Simulation summary

* Cl6CrCsY in #5: r2SCAN+U+rVV10 separation of the two highest valence bands in the VBM spin channel 0.92 eV, ΔE to VB top of opposite spin 2.44 eV